Calculated properties

Formula  Space group  Case  Functional  Result
MgZnHgTe3  Imm2  (100) surface, 6.7 Å film  PBEsol  mean NN distance 2.685 Å; vertical distance between the film's topmost and bottommost nuclei 5.076 Å; minimum atomic pair distance r_min 2.593 Å
monoclinic TiNbGe2Si2  C2  (100) surface plane, 6.4 Å film  PBEsol  mean NN distance 2.570 Å; vertical distance between the film's topmost and bottommost nuclei 4.623 Å; minimum atomic pair distance r_min 2.504 Å
rhombohedral NaBiTe2  R-3m  (11-20) surface plane, 9.0 Å film  PBE  mean NN distance 2.987 Å; vertical distance between the film's topmost and bottommost nuclei 7.059 Å; minimum atomic pair distance r_min 2.923 Å
tetragonal YC2  I4/mmm  (100) surface, 7.2 Å film  r²SCAN  mean NN distance 1.688 Å; vertical distance between the film's topmost and bottommost nuclei 5.682 Å; minimum atomic pair distance r_min 1.281 Å
3R-NbSe2  -  2D form, 2 layers  PBE+D3(BJ)  mean NN distance 2.594 Å; out-of-plane distance between the outermost atoms 9.621 Å; avg. interlayer spacing 6.248 Å
L12 La3In  Pm-3m  (111) surface plane, 8.8 Å film  PBE  mean NN distance 3.443 Å; vertical distance between the film's topmost and bottommost nuclei 5.837 Å; minimum atomic pair distance r_min 3.402 Å
monoclinic HfTi  Cm  (010) surface plane, 4.6 Å film  PBEsol  mean NN distance 2.768 Å; vertical distance between the film's topmost and bottommost nuclei 2.955 Å; minimum atomic pair distance r_min 2.654 Å
monoclinic SnSSe  Cm  2D form, 1 layer  PBE+D3(BJ)  mean NN distance 2.624 Å; out-of-plane distance between the outermost atoms 3.254 Å; a-axis length 3.741 Å; unit-cell parameter b 19.40 Å
W  -  (110) film, about 9 Å thick, with In for the outermost W  PBEsol  mean NN distance 2.708 Å; out-of-plane distance between the outermost atoms 7.322 Å; nearest-neighbour distance from a substitution site to the rest of the slab 3.018 Å
tetragonal RhNiAl2  P4/mmm  (110) surface plane, 10.4 Å film  PBEsol  mean NN distance 2.476 Å; vertical distance between the film's topmost and bottommost nuclei 8.471 Å; minimum atomic pair distance r_min 2.400 Å
tetragonal WMo3  P4/mmm  (110) surface plane, 6.7 Å film  PBE  mean NN distance 2.675 Å; vertical distance between the film's topmost and bottommost nuclei 4.349 Å; minimum atomic pair distance r_min 2.658 Å
monoclinic YCN  C2/m  (010) surface plane, 7.4 Å film  r²SCAN  mean NN distance 1.651 Å; vertical distance between the film's topmost and bottommost nuclei 5.988 Å; minimum atomic pair distance r_min 1.251 Å
CrMnTe2  R3m  (11-20) surface, 4.4 Å film  PBE  mean NN distance 2.706 Å; vertical distance between the film's topmost and bottommost nuclei 2.280 Å; minimum atomic pair distance r_min 2.689 Å
Mo2C  Pbcn  (001) surface, 5.2 Å film  PBE  mean NN distance 2.043 Å; vertical distance between the film's topmost and bottommost nuclei 3.357 Å; minimum atomic pair distance r_min 2.037 Å
orthorhombic PdS2  Pbca  sheet, 2 layers  r2SCAN+rVV10  mean NN distance 2.164 Å; out-of-plane distance between the outermost atoms 5.051 Å; avg. interlayer spacing 3.760 Å
Ta2NbSi6  -  (001) slab, about 13 Å thick ({0001} on the underlying hexagonal axes), with Hf for the outermost Ta  PBEsol  mean NN distance 2.584 Å; out-of-plane distance between the outermost atoms 11.21 Å; nearest-neighbour distance from a substitution site to the rest of the slab 2.675 Å